DFT results

formula	space group	system	theory	remark	result
wet-etch step in which aqueous HF$_2$⁻ breaks the Si-O bond of the SiO$_2$ cluster model Si(OSiH$_3$)F$_2$-OSiH$_3$	-	2 further explicit waters, etchant at 1 mol/L, associative path	r2SCAN-D4/SMD//B3LYP-D4	this method missed its lab check	ΔG‡(25 °C, largest rise from reactants or any earlier minimum) 21.3 kJ/mol; log10 of the reaction rate per bond in 1/s from the Eyring equation at 25 °C with 1 M etchant 9.1
ideal, defect-free fcc Ir	-	pulled normal to (210) at 0 K with the lateral lattice held and no shear, in its smallest cell, which allows no slip, tension positive	DFT-r2SCAN	-	normal stress σ at a strain of 0% -0.1 GPa; normal stress σ at a strain of 3% 17.6 GPa; normal stress σ at a strain of 6% 30.7 GPa; normal stress σ at a strain of 9% 39.9 GPa; normal stress σ at a strain of 12% 45.4 GPa; normal stress σ at a strain of 15% 47.8 GPa
intermediate in the aqueous cleavage of the Si-O bond of Si(OH)2-O in the ring Si(OH)2O(SiH2O)4 (a cluster model of SiO2) by H2PO4⁻	-	3 further explicit waters, etchant at 1 mol/L, associative path; at this point: adduct	ωB97M-V/SMD//B3LYP-D4	-	Wiberg bond index of the Si–O bond to the leaving group 0.54; net atomic charge of the silicon centre from intrinsic atomic orbitals 1.86 e; IAO atomic charge on the departing O atom -1.01 e
gaseous W(CO)5(NH3)	-	name: amminepentacarbonyltungsten	PBE0-D3(BJ)//ωB97X-D3(BJ)	not checked against measurements	adiabatic EA (anion relaxes to weakly associated fragments) 1.01 eV; vertical detachment energy (VDE) of the anion as a loosely bound fragment complex 2.40 eV
cubic boron nitride	-	complex formed by carbon incorporated on the boron sublattice and carbon incorporated on the boron sublattice, charge -1, spin 1/2, about C1 symmetry, nucleus: N with 3 B at 1.47 to 1.49 Å, 1.95 Å from the atom with the most spin	DD-PBE0 on HSE06 geometries	this charge is never the stable one	isotropic ¹⁴N hfcc 80.2 MHz; nitrogen-14 anisotropic hyperfine parameter (A∥ − a)/2 15.4 MHz; quadrupolar coupling constant C$_Q$ for nitrogen-14 -1.61 MHz; integrated spin magnetization in the atom's Voronoi volume 0.265 electrons
free-standing (100) slab of polar orthorhombic (Pca21) Hf$_{0.5}$Zr$_{0.5}$O$_2$ with 6 cation layers	-	polar axis c, Hf and Zr in alternate planes, 1×2 cell, bare, doped with 1 Ce for Hf per 51 Å² cell, dopants in the outermost cation layer at the face with the lower vacuum level before doping	one-shot HSE06 on r2SCAN+rVV10 orbitals and geometries	not checked against measurements; the doped film is only metastable; includes a lasting rearrangement of the host; the k-mesh can miss a band edge	ionisation energy at the face with the higher vacuum level before doping 8.36 eV; IE at the face with the lower vacuum level in the undoped film 7.81 eV; χ, face with the higher vacuum level pre-doping 3.90 eV; EA of the face with the lower vacuum level before doping 3.35 eV; computed band-gap energy (counting any surface states) 4.46 eV
ScAl	Pm$\bar{3}$m	freestanding 1.18 nm (100) film, 7 atomic layers, both faces Al-terminated, 300 K, current along [011]	PBEsol on rescaled r2SCAN geometries	not checked against measurements	conductance per unit width in the ballistic limit 6.10 G₀/nm; Sharvin conductance per unit cross section G$_{Sh}$/A 0.404 ×10¹⁵ S/m²; ratio of ballistic conductance per cross-sectional area to that of the bulk 1.06; CRTA conductivity divided by the bulk value at identical τ 1.08
CH$_2$ on Al/Co-terminated CoAl(110) with 7.7 preadsorbed CH$_3$ per nm²	-	0.91 nm² cell	RPBE//rev-vdW-DF2	the same calculation in rev-vdW-DF2 missed its lab check on clean surfaces	formation energy w.r.t. CH$_4$(g) + H$_2$(g) 2.27 eV; adsorption energy relative to that on the clean surface (positive = destabilized) 1.01 eV